compound, space group, system, functional, remark, formation energy E_f [eV]
rhombohedral Pd3AuBi2Sb6, No. 148, "V_Bi (q = 0), 48-atom simulation cell, with respect to the elemental phases", SCAN+rVV10, doubtful: it includes the strain energy of another functional's geometry, 1.69
monoclinic Zr2Ti6Si7Ge, No. 8, "V_Si (q = 0) (site 2 of 5), 32-atom simulation cell, with respect to the elemental phases", r²SCAN+SOC, doubtful: it includes the strain energy of another functional's geometry, 2.63
trigonal Hf3Zr3ZnBi2, No. 157, "Bi_Zr (q = 0), 27-atom simulation cell, with respect to the elemental phases", r2SCAN, -, 2.44
rhombohedral Pd3NiSb8, No. 148, "Sb_i (q = 0), 24-atom simulation cell, with respect to the elemental phases", PET-OMAD-S (machine-learned potential), "doubtful: the cell, or its vacuum, may be too small for this result", 2.50